At the GGA-PBEsol level, Lu₂ZrInO [P4/mmm] shows a theoretical bandgap of 0.0 eV. At the HSE level, Ga$_2$S$_2$Te [R3m] shows a theoretical bandgap of 0.0 eV. According to HSE, AgGa$_3$As$_2$Te$_2$ [P$\bar{4}$m2] has a theoretical bandgap of 0.7 eV. At the HSE level, Mg$_2$SeTe [R$\bar{3}$m] shows a theoretical bandgap of 1.1 eV.